Q: What does PBEsol give for a neutral K vacancy (next to 4 F and 2 H) in tetragonal K3H2F (space group I4/mmm) (supercell of 30 atoms)?
A: The total magnetic moment per cell is 1 μB and the maximum local spin moment is 0.154 μB.

Task: estimate the EV93 result for a Ti dopant on a Mg site (site 2 of 2) in β-magnesium molybdate (space group C2/m) (1 out of 4).
Answer: total magnetic moment per cell 2 μB and maximum local spin moment 0.791 μB

Task: estimate the r2SCAN result for a Br dopant on a Se site in a sheet of Zr2VSe6 (1 out of 24) (remark: doubtful).
Answer: total magnetic moment per cell 5.358 μB

Task: estimate the BEEF-vdW result for a Ca dopant on an In site in rhombohedral IGZO (space group R3m) (1 out of 4).
Answer: total magnetic moment per cell 0.999 μB and maximum local spin moment 0.072 μB